DFT results

Sc2Re3Al (P6_3/mmc, #194) was studied in r²SCAN, where its 3d-projected electron count per Sc site in the occupied bands equals 1.8, its mean energy of the filled scandium 3d states measured from the Fermi level equals -1.78 eV, its 5d-projected electron count per Re site in the occupied bands equals 6.0, its mean energy of the filled rhenium 5d states measured from the Fermi level equals -2.72 eV, its 3p-projected electron count per Al site in the occupied bands equals 2.4 and its mean energy of the filled aluminum 3p states measured from the Fermi level equals -3.28 eV.

Pt6CuZn5 (Immm, #71) was studied in r²SCAN, where its Fermi-level DOS including spin-orbit effects equals 0.24 per eV per atom and its cohesive energy with SOC equals 4.05 eV/atom.

Within r2SCAN+rVV10, K3Nd2SbTe6 (C2/m, #12) is found to have a volume of 36.4 Å^3/atom.

NpP2O6F2 (C2/m, #12) was studied in r2SCAN+rVV10, where its density of states effective mass of holes equals 3.8 mₑ, its effective DOS Nv (T = 300 K) equals 1.8e+20 cm⁻³ and its separation of the two highest valence bands in the VBM spin channel equals 0.17 eV.

Within r²SCAN, Sc6SnAs3P2 (C2/m, #12) is found to have a 3d-projected electron count per Sc site in the occupied bands of 1.8, a mean energy of the filled scandium 3d states measured from the Fermi level of -2.26 eV, a 5s-projected electron count per Sn site in the occupied bands of 1.5, a mean energy of the filled tin 5s states measured from the Fermi level of -7.24 eV, a 5p-projected electron count per Sn site in the occupied bands of 3.1 and a mean energy of the filled tin 5p states measured from the Fermi level of -1.63 eV.

RbPaBi2 (R-3m, #166) was studied in HSE06, where its calculated minimum direct band gap equals 1.54 eV, its calculated band gap including spin-orbit coupling equals 0.63 eV and its calculated spin-orbit-corrected direct band-gap energy equals 1.16 eV.

TaRhPd (Cmcm, #63) was studied in r²SCAN, where its imaginary dielectric function ε2 (interband only) at 0.5 eV equals 31, its imaginary dielectric function ε2 (interband only) at 0.75 eV equals 32, its imaginary dielectric function ε2 (interband only) at 1 eV equals 22, its imaginary dielectric function ε2 (interband only) at 1.25 eV equals 21, its imaginary dielectric function ε2 (interband only) at 1.5 eV equals 22 and its imaginary dielectric function ε2 (interband only) at 2 eV equals 26.

NdZnSn (P63/mmc) was studied in r²SCAN (remark: metallic, and in good metals electrons carry most of the heat), where its K/μ equals 1.42, its longitudinal acoustic velocity equals 4.23 km s⁻¹, its shear wave velocity equals 2.55 km s⁻¹, its Debye-averaged speed of sound equals 2.82 km s⁻¹, its TD equals 288 K and its κ_min equals 0.61 W/m-K.